Computed values

r2SCAN+rVV10 gives CoFBr (space group P2_1/m, #11) an atomic volume of 18.5 Å³ per atom.